DFT results

4H-SiC (space group P63mc), Mg on Si's site next to Mg on Si's site, 4H polytype, charge +1, spin 5/2, on the hexagonal site of Si and the quasi-cubic site of Si, about Cs symmetry, nucleus: C with 2 Si at 1.81 to 1.82 Å and 2 Mg at 2.06 to 2.08 Å, with the most spin
functional: HSE06 hybrid DFT
isotropic ¹³C hyperfine coupling constant: 8.07 MHz
¹³C anisotropic hyperfine parameter b (A∥ = a + 2b): 10.0 MHz
Voronoi spin population of the atom: 0.660 electrons
l = 0 projected spin population in the atom's PAW sphere: 0.018 electrons
spin-up minus spin-down p occupation in the atom's PAW sphere: 0.356 electrons

C (space group Fd3̄m, No. 227), S–S complex (S_{C}–S_{C}), charge +1, spin 1/2, about C2h symmetry, nucleus: C with 4 C at 1.53 to 1.57 Å, 2.55 Å from the atom with the most spin, mean of 4 alike
functional: PBEsol on HSE06 geometries
isotropic ¹³C hyperfine coupling constant: 7.92 MHz
¹³C anisotropic hyperfine parameter b (A∥ = a + 2b): 0.63 MHz
Voronoi spin population of the atom: 0.005 electrons